{"formula": "atomic H on B-precovered Mo(110) (23.2 B/nm²)", "case": "surface cell area 1.12 nm²", "xc": "rev-vdW-DF2", "remark": "this method missed its lab check on clean surfaces", "E_f [reference species: H2(g)] [eV]": -0.68, "ΔE_ads relative to the clean surface (positive = weaker adsorption) [eV]": 0.02}